{"formula": "AmAt₂·2H₂O", "sg": "C2/c", "xc": "r²SCAN", "distance to the next valence band of its spin [eV]": 0.00, "distance to the valence top of the other spin [eV]": 1.72}
{"formula": "ZnMnP₂O₇", "sg": "P1̄", "xc": "r2SCAN+U", "Neel temperature [K]": 4.9, "mean field temperature [K]": 10, "Curie Weiss temperature [K]": -4.3, "magnon bandwidth [meV]": 1.3, "fastest magnon speed [km/s]": 0.51, "slowest magnon speed [km/s]": 0.11}
{"formula": "MnAl2O4 spinel", "sg": "Fd-3m", "xc": "r2SCAN+U", "bulk over shear modulus": 2.36, "longitudinal sound speed [km/s]": 8.66, "transverse sound speed [km/s]": 4.50, "mean sound speed [km/s]": 5.04, "Debye temperature [K]": 699, "minimum lattice thermal conductivity [W/(m K)]": 2.1}
{"formula": "Sr8Bi5Se", "sg": "I-4", "xc": "r2SCAN+rVV10", "plasma frequency [eV]": 1.44, "rms Fermi velocity [×10⁵ m/s]": 2.34, "resistivity times mean free path [×10⁻¹⁶ Ω m²]": 60.4, "lowest plasma frequency [eV]": 1.44, "highest plasma frequency [eV]": 1.45, "resistivity times mean free path along best axis [×10⁻¹⁶ Ω m²]": 59.3}
{"formula": "YTiGe", "sg": "I4/mmm", "xc": "r²SCAN", "bulk modulus [GPa]": 90}
{"formula": "Sc3NS2", "sg": "P-3m1", "xc": "r²SCAN", "bulk modulus [GPa]": 130}
{"formula": "C₃H₉Cl₃MnN₂O₂", "sg": "Pca2₁", "xc": "r2SCAN+U+rVV10", "energy above hull [meV/atom]": 128, "density [g/cm³]": 1.86}
{"formula": "MnAu₁₄Ge", "sg": "Amm2", "xc": "r²SCAN", "states at Fermi level with spin-orbit coupling [per eV per atom]": 0.36}
{"formula": "Mg₃Al", "sg": "Pm3̄m", "xc": "r²SCAN", "interband ε2 (3 eV)": 4.9, "interband ε2 (5 eV)": 0.87}
{"formula": "zabuyelite (Li₂CO₃)", "sg": "C2/c", "xc": "r2SCAN+SOC", "valence spin splitting [meV]": 0.00, "valence spin splitting coefficient α [eV Å]": 0.00, "conduction spin splitting [meV]": 0.00, "conduction spin splitting coefficient α [eV Å]": 0.00}
{"formula": "La₃Ir₂Pt₂Ge₄", "sg": "Immm", "xc": "r²SCAN", "permittivity at 633 nm (ε1)": 4.3, "permittivity at 633 nm (ε2)": 13}
{"formula": "HfTi₂Ni₂", "sg": "P4/mbm", "xc": "r²SCAN", "reflectance (450 nm) [%]": 50, "reflectance (550 nm) [%]": 53, "reflectance (633 nm) [%]": 59, "reflectance (650 nm) [%]": 60}